DFT results

| crystal | method | result |
|---|---|---|
| CH2CC on the Al-terminated (10-11) surface of Ni2Al3 | rev-vdW-DF2 | nearest surface Al distance from adsorbate C 1.94 Å; longest C-C bond length in the adsorbate 1.44 Å; C–H bond length in the adsorbate 1.10 Å |
| CH3CH(CH2)CH3 at Al-terminated ZrAl3(110) (D0₂₃ phase) | rev-vdW-DF2 | nearest surface Al distance from adsorbate C 2.02 Å; intramolecular C–C bond length of the adsorbed species 1.53 Å |
| CHCC* on Al/Cu-terminated η2-CuAl(001), Miller indices in the b < c < a setting | rev-vdW-DF2 | nearest surface Al distance from adsorbate C 2.01 Å; nearest surface Cu distance from adsorbate C 2.18 Å; longest C-C bond length in the adsorbate 1.35 Å; C–H bond length in the adsorbate 1.09 Å |